| crystal | system | functional | result |
|---|---|---|---|
| Rh(hfac)(CO)₂(g) + CH₃OH(g) → Rh(CH₃O)(CO)₂(g) + Hhfac(g) | Hhfac: hexafluoroacetylacetone (enol), hfac: hexafluoroacetylacetonate | ωB97X-D3(BJ) | first reactant's reacting Rh–O bond length 2.05 angstrom; BO_Mayer(Rh–O) of the reacting bond in reactant 1 0.74; q(Rh) (Hirshfeld, reactant 1) 0.25 e; length of the hydrogen–oxygen bond that reacts in the second reactant 0.96 angstrom; MBO(H–O) for the reacting bond in the second reactant 0.98 |
| gas-phase protolysis Rh(C2H4)2(acac) + HI → Rh(C2H4)2I + Hacac | Hacac: acetylacetone (enol), acac: acetylacetonate | ωB97X-D3(BJ) | first reactant's reacting Rh–O bond length 2.05 angstrom; BO_Mayer(Rh–O) of the reacting bond in reactant 1 0.72; q(Rh) (Hirshfeld, reactant 1) 0.36 e; length of the hydrogen–iodine bond that reacts in the second reactant 1.61 angstrom; MBO(H–I) for the reacting bond in the second reactant 0.99 |
| the product complex of the gas-phase protolysis Rh(hfac)(CO)2 + CH3CH(CH3)OH → Rh(CH3CH(CH3)O)(CO)2 + Hhfac | singlet; Hhfac: hexafluoroacetylacetone (enol), hfac: hexafluoroacetylacetonate | ωB97X-D3(BJ) | rhodium–oxygen distance for the bond that the reaction cleaves 3.64 angstrom; Mayer bond order (MBO) of the Rh–O bond cleaved during the reaction 0.00; hydrogen–oxygen distance for the bond that the reaction cleaves 3.58 angstrom; Mayer bond order (MBO) of the H–O bond cleaved during the reaction 0.00; Rh-O internuclear distance for the bond formed in going from reactants to products 1.98 angstrom; MBO(Rh–O) for the bond formed during the reaction 0.51 |